DFT results

Crystal  Space group  System  Method  Remark  Highest zone-center phonon frequency [cm-1]
TaAg₂Cu₃  P4mm, #99  -  EAM (force field)  doubtful: it relaxed to a cell whose proportions differ from the given one's by over 8%; without LO-TO splitting  220
TaPt₂  Cmcm, #63  -  DFT (PBEsol)  without LO-TO splitting  180
Rb₂MnCl₄Br₂  I4/mmm, #139  in the K₂MnCl₄Br₂ lattice  r2SCAN meta-GGA  without LO-TO splitting  349
Al5P2As3  I-4m2  +2% biaxial strain in the (110) plane, other dimensions held  DFT (PBEsol)  without LO-TO splitting  424